Simulation summary

r2SCAN+SOC gives Mo3NbTi4C4 (R3m) a formation energy of -0.50 eV per atom. r²SCAN predicts that Hf2ZrNi4Sb4 (I-42m) has a V/N of 19.9 Å^3/atom.